[r2SCAN+rVV10] 2H-MoS2 (monolayer, free-standing), defect: CH3_S (remark: the same atoms are lower as another defect; a lower bound, as the guest's own compounds aren't counted; not checked against measurements): formation energy when neutral (Mo-rich, with C from graphite and H from H2 gas) = 1.58 eV, formation energy when neutral (S-rich, with C from graphite and H from H2 gas) = 2.97 eV